Calculated properties

When InNb4O5F in P4/mmm is calculated with r2SCAN, the mean Bader basin volume (In) is 23.2 Å³, the mean Bader basin volume (Nb) is 12.6 Å³, the mean Bader basin volume (O) is 12.3 Å³ and the mean Bader basin volume (F) is 12.8 Å³.